{"compound": "GaAs (100) [F-43m]/NdS2 (100) [P21/c] heterojunction", "method": "r2SCAN+rVV10 with HSE06 band edges", "remark": "4f levels left out", "E_v(film) - E_v(substrate) [eV]": 1.18, "E_c(film) - E_c(substrate) [eV]": 1.46}
{"compound": "NaMgF3 (010) [Pnma]/SrMnO3 (100) [Pm-3m] heterojunction", "method": "r2SCAN+rVV10 with HSE06 band edges", "E_v(film) - E_v(substrate) [eV]": -2.57, "E_c(film) - E_c(substrate) [eV]": 5.08}
{"compound": "film of KBr (100) [Fm-3m] on SrSe (100) [Fm-3m]", "method": "r2SCAN+rVV10", "work of separation [J/m2]": 0.600, "shortest interfacial contact distance [Å]": 3.21, "interface dipole potential step ΔV [eV]": -0.469}
{"compound": "film of WN (10-10) [P-6m2] on MgSb2O6 (100) [P42/mnm]", "method": "r2SCAN+rVV10", "shortest interfacial contact distance [Å]": 1.74, "interface dipole potential step ΔV [eV]": -0.924}
{"compound": "BaO (100) [Fm-3m]/Sr3Ti2O7 (001) [I4/mmm] heterojunction", "method": "r2SCAN+rVV10 with HSE06 band edges", "E_v(film) - E_v(substrate) [eV]": 0.335, "E_c(film) - E_c(substrate) [eV]": 0.109}
{"compound": "Pnma PbCl2(100) on Pmn21 Te2SO7(010)", "method": "r2SCAN+rVV10", "work of separation [J/m2]": 0.313, "shortest interfacial contact distance [Å]": 2.59, "interface dipole potential step ΔV [eV]": 0.495}
{"compound": "MgO (100) [Fm-3m]/Ba3P4 (010) [Fdd2] heterojunction, fit 2", "method": "r2SCAN+rVV10 with HSE06 band edges", "E_v(film) - E_v(substrate) [eV]": -3.09, "E_c(film) - E_c(substrate) [eV]": 2.53}
{"compound": "film of MgF2 (100) [P42/mnm] on NaAlF4 (010) [Cmcm], fit 2", "method": "r2SCAN+rVV10", "work of separation [J/m2]": 0.235, "shortest interfacial contact distance [Å]": 2.27, "interface dipole potential step ΔV [eV]": 0.341}
{"compound": "GaAs0.25Sb0.75/In0.0625Al0.9375As on In0.3Ga0.7As(001)", "method": "HSE06 + SOC", "E_c(second layer) - E_c(first layer) [eV]": -0.108, "E_v(first layer) - E_v(second layer) [eV]": 1.25, "calculated energy gap of the first layer [eV]": 0.696, "calculated energy gap of the second layer [eV]": 1.83}
{"compound": "TiSi in contact with SiGe (110)", "method": "DFT-r2SCAN", "interfacial energy γ [J/m2]": 1.53}
{"compound": "ZnS (110) [F-43m]/Al4CO4 (110) [Cmc21] heterojunction", "method": "r2SCAN+rVV10 with HSE06 band edges", "E_v(film) - E_v(substrate) [eV]": 0.474, "E_c(film) - E_c(substrate) [eV]": -1.33}
{"compound": "Ti4Ta9V5Ge6C12", "space_group": "P3m1", "method": "DFT-r2SCAN", "magnetic moment per atom [μ_B/atom]": 0.00}
{"compound": "film of Au (111) [Fm-3m] on MgTiO3 (0001) [R-3]", "method": "r2SCAN+rVV10", "remark": "this method failed a lab check: work of separation", "work of separation [J/m2]": 0.851}
{"compound": "film of PrMg (100) [Pm-3m] on CaS (100) [Fm-3m]", "method": "r2SCAN+rVV10", "shortest interfacial contact distance [Å]": 2.89, "interface dipole potential step ΔV [eV]": 0.348}
{"compound": "P63/mmc Be(0001) on I-42m Cu2HgSiTe4(001)", "method": "r2SCAN+rVV10", "shortest interfacial contact distance [Å]": 2.16, "interface dipole potential step ΔV [eV]": 0.817}
{"compound": "DyFeRuSiC", "space_group": "Amm2", "system": "partner: Cu(001)", "method": "r2SCAN+rVV10", "adhesion energy per unit area on Cu(001) calculated with r2SCAN+rVV10 [J/m2]": 3.58}